Simulation summary

With DFT (PBEsol), we obtain for Sc2InGaN4 in Amm2 (-2.4% uniaxial strain along [100]) a mean atomic volume of 13.6 Å³ per atom.